- clean TiN (100) facet, inhibitor layer of butyltrihydroxysilane (bound by Si(nBu)(OH)3 → SiC4H11O3* + ½ H2), inhibitor coverage 0.6 nm⁻² (molecules), 1.78 nm² cell: r²SCAN+rVV10 (remark: its electronic state is in doubt) covered area fraction (van der Waals spheres) 0.24, maximum opening diameter 9.3 angstrom, mean vertical distance from the surface to the molecules' topmost atoms 4.4 angstrom
- cubic (zinc blende) Al0.75Sc0.25N with 18.8 cation% substitutional Mg and compensating N vacancies (6.25% of N sites), fully relaxed, single Al27Sc12Mg9N45 SQS: HSE06 on r²SCAN+rVV10 geometries (remark: not checked against measurements) highest occupied level relative to that of the wurtzite phase, aligned at the anions -0.43 eV, conduction band minimum relative to that of the wurtzite phase, anion-aligned -0.38 eV
- gas-phase reaction Ti(MeCp)(NMe2)3 → Ti(MeCp)H(NMe2)2 + MeN=CH2: r²SCAN-D4//PBE0-D3(BJ) (remark: not checked against measurements) ΔH_rxn at 298 K 178.2 kJ mol⁻¹
- Me-amd* + H2O2* → HMe-amd* + OOH* on the Ir(111) surface, HMe-amd: N,N'-dimethylacetamidine, Me-amd: N,N'-dimethylacetamidinate: harmonic transition-state theory on r²SCAN+rVV10//rev-vdW-DF2 (remark: the same calculation in rev-vdW-DF2 missed its lab check on barriers) common logarithm of the rate constant of the forward reaction in s⁻¹ per site, at 200 °C and unit coverages 10.3, common logarithm of the rate constant of the forward reaction in s⁻¹ per site, at 300 °C and unit coverages 10.5, common logarithm of the rate constant of the forward reaction in s⁻¹ per site, at 400 °C and unit coverages 10.7
- diamond cubic Si (space group Fd-3m), interstitial N, charge 0, spin 1/2, about Cs symmetry, nucleus: N with 3 Si at 1.73 to 1.78 Å, part of the defect, 1.73 Å from the atom with the most spin: DD-PBE0 on HSE06 geometries (remark: rough, as it's sensitive to the k-mesh) isotropic ¹⁴N hfcc 4.67 MHz, dipolar hyperfine coupling T of ¹⁴N (A∥ = A_iso + 2T) 0.91 MHz
- 4H-silicon carbide, Na_Si, -3 charged defect on a quasi-cubic Si site of the 4H lattice: HSE06 (remark: from a small supercell, whose images affect the defect strongly) d(Na–C) for the 3 closest C atoms 2.16 angstrom, spring constant along the Na–C axis for each of the 3 nearest C atoms 6.8 eV/Å², 4th shortest Na–C interatomic distance 2.18 angstrom, bond-stretching force constant k between Na and its 4th closest C atom 6.1 eV/Å²
- the reaction Mo(CH2CHCH2)Cp(CO)2(g) + 8 H2O(g) → Mo(s) + 10 CO(g) + 13 H2(g): CCSD(T) with measured sublimation enthalpies Δ_rH(298 K) 9.94 eV
- epsilon-Cu15Si4: rev-vdW-DF2 minimum Cu-Cu distance 2.483 angstrom, shortest Cu-Si interatomic distance 2.431 angstrom
- Cu + Pd system (two neutral atoms in free space), b = 0 trajectory on the lowest electronic state found, as a function of relative translational energy: scalar-relativistic MP2 (remark: not checked against measurements; less sure, as one determinant describes the pair poorly) minimum interatomic separation R_min in a collision at 1 eV 1.873 angstrom, minimum interatomic separation R_min in a collision at 3 eV 1.792 angstrom, minimum interatomic separation R_min in a collision at 30 eV 1.320 angstrom
- dissociation of gaseous As(SH)3⁻ into As(SH)2 and SH⁻: ωB97M-V//ωB97X-D3(BJ) (remark: not checked against measurements) 0 K dissociation energy 1.07 eV
- loss of H⁺ from C6H6O2 to give C6H5O2⁻ in water, ligand, in any protonation state: catecholate: ωB97M-V/SMD//B3LYP-D4 with no outer waters and a literature proton hydration energy (remark: this method missed its lab check; the method's mean absolute error on like measurements is 3.0 log units) −log K_a at 25 °C 11.6, Δ_rG° at 25 °C 66.2 kJ mol⁻¹
- Si-site-doped SiGe (F-43m) with 8.7×10²⁰ C atoms per cm³ (3.7% of that sublattice), ordered alloy, neutral dopants in a periodic supercell, undoped r2SCAN lattice parameters, without SOC: TASK on r²SCAN geometries (remark: not checked against measurements) VBM shift upon doping, with host-core alignment -0.004 eV, VBM spectral weight 97 %, VBM weight on C 1.4 %, doping-induced conduction band edge shift (aligned at the host cores) 0.019 eV, fraction of spectral weight preserved at the conduction band edge 81 %, carbon character of the conduction band edge 5.6 %
- initially bare Ge(100), with buckled dimers (p(2×2)), after adsorbing 9.4 N per nm², 1.28 nm² cell: r²SCAN+rVV10 (remark: a rebuilt layer, which a real surface needn't reach; from a provisional projection) ICOHP_avg(N–Ge) for introduced N bound to 3 Ge (the highest of them more than 0.6 Å above that N) -6.82 eV, average ICOBI(N–Ge) (added N bound to 3 Ge, one or more of which sit over 0.6 Å above it) 0.85
- ε-TaN(10-11) surface reaction Ta(NH2)Cl5(ad) + H(ad) → Ta(NH2)Cl4(ad) + HCl(ad) (N termination): optB88-vdW//rev-vdW-DF2 (remark: the same calculation in rev-vdW-DF2 missed its lab check; only an estimate, as no saddle converged; a reactant or product has no intact minimum) activation energy relative to the separately adsorbed reactants 3.58 eV
- Hf(N(CH3)2)2(NH3)Cp adsorbed on Hf/N-terminated HfN(100): rev-vdW-DF2 (remark: the program warned about an electronic state) net QTAIM charge on the adsorbate -0.81 e, change in work function due to adsorption of one adsorbate per 1.54 nm² -0.71 eV, highest adsorbate normal-mode frequency (harmonic approximation) 3472 cm⁻¹
- gas-phase reaction MgCp2(NHMe2) → MgCp2 + HNMe2: a collision-limit estimate on r²SCAN-D4//PBE0-D3(BJ) (remark: not checked against measurements; at the collision or kT/h limit) log10 of an upper bound on the high-pressure rate constant in s⁻¹ at 300 °C 13.1
- Si27C18O45H54 model of porous organosilicate glass (SiCOH) with two methyls for every three silicon atoms, reaction Si-CH3 + H2O → Si-OH + CH4 of one molecule with one Si-CH3 bond, before reaction, with the molecule adjacent to one 1.83 Å bond selected for low transition-state energy, the Si under attack bound to 3 O and 1 C, the leaving C to 3 H and 1 Si at 110°, 110° and 112° from the bond: r²SCAN+rVV10 (remark: the glass is a bond-switching model) Si···C separation of the attacked centre and the leaving atom 1.83 angstrom, separation between the Si under attack and the incoming molecule's O 4.61 angstrom, separation of the migrating hydrogen from the molecule-derived oxygen 0.97 angstrom, C(leaving)–H(transferred) distance 4.53 angstrom
- the gas-phase reaction MoO(NEtMe)4 → MoO(NEtMe)3 + NEtMe: a collision-limit estimate on PBE0-D3(BJ) (remark: not checked against measurements) log10 of an upper bound on the high-pressure rate constant in s⁻¹ at 200 °C 6.8, log10 of an upper bound on the high-pressure rate constant in s⁻¹ at 300 °C 9.3, log10 of an upper bound on the high-pressure rate constant in s⁻¹ at 400 °C 11.1
- α-cristobalite SiO2(101) with 4.9 single silanols per nm², Hf atom (in C9H17HfN2O3; bonded to 2 N and 5 C, and to O of the surface) of the adsorbed product of the step O-Hf(C5H5)(NMe2)2* + O3 → O-Hf(C5H5)(NMe2)(NMeCH2-OOOH)* (earlier: HfCp(NMe2)3 binds at O-H and loses NMe2 as HNMe2), coverage 0.61 per nm²: PBEsol ΔSCF on r²SCAN+rVV10 geometries (remark: not checked against measurements; the product may have lower forms; less sure for a transition metal in a compound) core-level shift (CLS) of Hf 4f7/2 referenced to Hf with 3 N and 5 C bonded neighbors in the isolated HfCp(NMe2)3 molecule 1.15 eV
- wurtzite-structure (B4) CoO(0001) with 5.7 bridging OH per nm², standing in for the native oxide of cobalt, reaction [C5H7O2]* + Ru(tmm)(CO)3 → [C5H7O2]Ru(tmm)(CO)2* + CO (Ru(tmm)(CO)3 = tricarbonyl(trimethylenemethane)ruthenium) at a full inhibitor layer of acetylacetone (enol) (bound by Hacac + OH* → C5H7O2* + H2O; 2.8 per nm²), cell footprint 1.40 nm²: optB88-vdW//r²SCAN+rVV10 (remark: not checked against measurements; from a constrained structure, not a true saddle; other bonds change too; this method nearly closes the oxide's gap) transition-state energy relative to the separated reactants 3.87 eV, reaction barrier from the adsorbed state 4.62 eV
- gaseous GaMe(NCO), name: (isocyanato)(methyl)gallium: ωB97X-D3(BJ) distance from the gallium centre to a ligand carbon atom 1.989 angstrom, d(Ga–N) 1.872 angstrom, C–Ga–N angle 113 deg
- fluorinated anatase TiO2(101) at 10.3 F/nm², reaction Ti(hfac)3* + F* + Hhfac(g) → Ti(hfac)4* + HF(g) at a top Ti atom (originally bonded to 4 O and 2 F), simulation cell with a 1.16 nm² cross-section parallel to the surface: RPBE//r²SCAN+rVV10 (remark: not checked against measurements; a state may be metastable; crowded by its periodic images) reaction energy of ligand uptake 2.53 eV
- gas-phase dissociative electron attachment e⁻ + iPr-fmd → CH3CHNCHNCH(CH3)2⁻ + CH3, parent molecule: the neutral radical of the N,N'-diisopropylformamidinato ligand: r²SCAN-D4//ωB97X-D3(BJ) (remark: not checked against measurements) thermochemical threshold at 0 K 0.88 eV
- second transition state in the aqueous cleavage of the Si-Si bond of Si(SiH3)(OH)2-SiH3 (a cluster model of silicon) by F⁻ with NH4⁺, 3 further explicit waters, etchant at 1 mol/L, its parts already together, associative path; at this point: Si-Si breaks: ωB97M-V/SMD//B3LYP-D4 Wiberg bond index (WBI) for the Si-Si bond to the departing group 0.21, q_IAO(central Si) 1.49 e, IAO atomic charge on the departing Si atom -0.24 e
- Al3Nb (space group I4/mmm), interstitial Cl, D022 structure: PBEsol (remark: not checked against measurements; may not be converged with the cell's size) E_f − E_f,min for Cl sites, Al-rich limit bounded by zero native defect formation energy 4.61 eV, E_f − E_f,min for Cl sites, Nb-rich limit bounded by zero native defect formation energy 2.69 eV, relative formation energy of Cl (most stable site = 0) at chemical potentials midway between the two limits 3.08 eV
- P4mm PbTiO3(001) ferroelectric capacitor with RuO2-terminated SrRuO3(001) top and bottom electrodes in short circuit, 17 cation planes with PbO outermost, ε_biaxial = -3%, SrRuO3 (Pm-3m perovskite) strained to the film's in-plane cell, sharp-interface monodomain model: spin-polarized r²SCAN+rVV10 on geometries relaxed without spin (remark: the same calculation in r2SCAN+rVV10 missed its lab check; sensitive to spin; carriers spilled into the film in r2SCAN+rVV10, so barriers and fields reflect a pinned band edge, not the interface; includes any change in the interface's bonding) change in the interfacial barrier E_C − E_F on ferroelectric switching (P away from minus toward the electrode) 1.84 eV
- Au (gold) (space group Fm-3m), freestanding 0.55-nm-diameter nanowire oriented along the [110] direction, 4 atoms per period: RPBE on rescaled r²SCAN geometries (remark: not checked against measurements) energy per atom relative to the bulk crystal at 0 K 0.565 eV/atom, energy relative to bulk, normalised to the nominal surface area (T = 0 K) 0.69 J m⁻²
- gaseous OsF5, name: osmium pentafluoride: ωB97M-V//ωB97X-D3(BJ) osmium 5d content of the orbital vacated by vertical electron removal 56 %, fluorine 2p content of the orbital vacated by vertical electron removal 42 %, √⟨r²⟩ of the orbital emptied upon vertical ionization 1.4 angstrom
- Si-O bond breaking by HF2⁻(aq) in a cluster model of hydrogen silsesquioxane (SiH3-OSiH3), 1 M etchant, 3 more waters treated explicitly, associative channel: r²SCAN-D4/SMD//B3LYP-D4 (remark: this method missed its lab check; the change with temperature is unreliable) common logarithm of the transition-state theory (TST) rate per bond per second in 1 molar etchant at 80 °C 3.2
- anatase TiO2:Te (1 Te_Ti per 16 f.u.), stress-free, space group C2, the ideal anatase cell's axes a ≤ b: r²SCAN+rVV10 (remark: not checked against measurements; functionals give different space groups) lattice constant a 3.797 angstrom, b-axis lattice constant 3.797 angstrom, lattice parameter c 9.619 angstrom, V/Z 34.67 Å³, maximum deviation of the cell angles from 90° 0.5 deg
- gas-phase dissociative electron attachment e⁻ + MoCpMe(CO)3 → MoCp(CO)3 + CH3⁻: ωB97M-V//ωB97X-D3(BJ) (remark: not checked against measurements) thermochemical threshold at 0 K 1.88 eV
- gaseous Li(OH), name: hydroxolithium: ωB97X-D3(BJ) zero-point vibrational energy (ZPVE) 0.361 eV